Crystal  Space group  System  Method  Remark  E − E(P63/mmc) [meV per atom]
Mg  #12  -  revPBE  doubtful: it includes the strain energy of another functional's geometry  -6.29
BaCO3  #155  -  PBEsol  -  -26.68
Na2O  #225  -  PBEsol  doubtful: it includes the strain energy of another functional's geometry  -149.1
cubic perovskite SrTiO3  -  -  r2SCAN  -  -46.25
cubic BaZrO3  #221  initial space group: Pm-3m  BLYP  doubtful: it includes the strain energy of another functional's geometry  -50.19
BP  Fmm2  -  rev-vdW-DF2  -  10.27
BN  #42  -  LDA  doubtful: it includes the strain energy of another functional's geometry  0.15
GaS  #194  NiAs-type before relaxation  PBE+D3(BJ)  doubtful  246.7